PBEsol run on C49 hafnium digermanide, +0.75% biaxial strain parallel to (001) finished: density of states N(E) averaged over approximately E_F ± 0.2 eV = 0.269 states/eV per atom, strain energy E_s = 1.193 meV per atom, mean in-plane stress σ_∥ (positive = tensile) = 1.460 GPa
r2SCAN+SOC run on Mg₅PdZn (P4/mmm) finished: density of states N(E) averaged over approximately E_F ± 0.2 eV = 0.362 states/eV per atom
HSE06+D3(BJ) run on Zr₂SnAsTe₂ (P-4m2) finished: density of states N(E) averaged over approximately E_F ± 0.2 eV = 0.274 states/eV per atom
PBEsol run on Pd₄Ni (I4/mmm), -2% [110] uniaxial strain finished: density of states N(E) averaged over approximately E_F ± 0.2 eV = 1.620 states/eV per atom, spin polarisation near the Fermi level = -43.25 %, maximum local spin moment = 0.918 Bohr magnetons, strain energy E_s = 2.239 meV per atom, uniaxial stress (+ tensile, − compressive) = -2.507 GPa
HSE06 run on BaCdGa (P63/mmc), on the lattice of BaCdSn finished: density of states N(E) averaged over approximately E_F ± 0.2 eV = 0.965 states/eV per atom
LDA run on AuSn (R-3m) finished: density of states N(E) averaged over approximately E_F ± 0.2 eV = 0.434 states/eV per atom, mean carrier speed at the Fermi energy = 13.23 10⁵ m/s
rVV10 run on SnSTe (P-6m2) finished: density of states N(E) averaged over approximately E_F ± 0.2 eV = 0.644 states/eV per atom
HISS run on Ni₄Ag₄Ge (I4/mmm) (remark: doubtful: it relaxed to a cell whose proportions differ from the given one's by over 8%) finished: density of states N(E) averaged over approximately E_F ± 0.2 eV = 0.239 states/eV per atom, spin polarisation near the Fermi level = -4.35 %, maximum local spin moment = 1.011 Bohr magnetons
PBEsol run on CoNi₂Pd (R-3m) finished: density of states N(E) averaged over approximately E_F ± 0.2 eV = 1.169 states/eV per atom, mean carrier speed at the Fermi energy = 3.160 10⁵ m/s, spin polarisation near the Fermi level = -68.92 %, polycrystalline shear modulus in the Voigt-Reuss-Hill approximation = 97.74 GPa, Young's modulus (Voigt–Reuss–Hill average) = 255.4 GPa, elastic stiffness constant C11 = 382.6 GPa
rMGGAC run on CrRh₃ (Pm-3m) finished: density of states N(E) averaged over approximately E_F ± 0.2 eV = 1.017 states/eV per atom, mean carrier speed at the Fermi energy = 4.739 10⁵ m/s, spin polarisation near the Fermi level = 24.75 %, maximum local spin moment = 3.046 Bohr magnetons
LDA run on TiAl (titanium aluminide) (P6₃/mmc) finished: density of states N(E) averaged over approximately E_F ± 0.2 eV = 1.116 states/eV per atom, mean carrier speed at the Fermi energy = 3.193 10⁵ m/s
PBEsol run on ScPdNi₄ (F-43m), +3% [110] uniaxial strain finished: density of states N(E) averaged over approximately E_F ± 0.2 eV = 1.167 states/eV per atom, strain energy E_s = 7.604 meV per atom, uniaxial stress (+ tensile, − compressive) = 6.320 GPa